Compound & System & Theory & Remark & Log10 of the net rate per site in s⁻¹, ignoring competing reactions (150 °C) & Log10 of the net rate per site in s⁻¹, ignoring competing reactions (250 °C) & Log10 of the net rate per site in s⁻¹, ignoring competing reactions (350 °C) \\
\hline
amorphous HfO2 with 6.7 OH per nm² & reaction [C7H5O2]* + HfCl4 → Cl* + [C7H5O2]HfCl3* at a full inhibitor layer of benzoic acid (bound by PhCOOH + OH* → C7H5O2* + H2O; 5.0 per nm²), less one molecule per cell,, 1.19 nm² cell, gas at 10 Pa & transition-state theory on HSE06-D3(BJ)//r2SCAN+rVV10 & not checked against measurements; an unconfirmed saddle; in the adsorbed product the ligand only bridges to the surface; one patch of a glass that a learned potential made; other bonds change too; the product can fall back, so it assumes a further step that takes 1 s; with estimated vibrations & -9.9 & -10.6 & -11.0 \\